Simulation summary

We ran r²SCAN+rVV10 on the (102) face of tetragonal Bi2OSe2 (space group No. 129) (terminated by Se over Se and O) and found that its occupied surface-state level above the bulk VBM is 0.30 eV, its onset of empty surface states below the bulk CB edge is 0.29 eV and its isotropic part of the surface stress tensor (positive for tension) is 1.3 N/m.
We ran r2SCAN on the (110) surface of Ca2Zr3O8 (space group C2/m) (ending in O over O and Ca) and found that its occupied surface-state level above the bulk VBM is 0.34 eV and its isotropic part of the surface stress tensor (positive for tension) is 0.3 N/m.
When the (10-11) surface of Al2(CN2)3 (space group R-3c) (ending in N over CN) is calculated with r2SCAN, the occupied surface-state level above the bulk VBM is 1.00 eV and the isotropic part of the surface stress tensor (positive for tension) is 0.8 N/m.
We ran r2SCAN on the (10-12) face of trigonal LaScTeO6 (space group No. 163) (terminated by O over 2 O) and found that its occupied surface-state level above the bulk VBM is 0.49 eV, its onset of empty surface states below the bulk CB edge is 0.79 eV and its isotropic part of the surface stress tensor (positive for tension) is 1.0 N/m.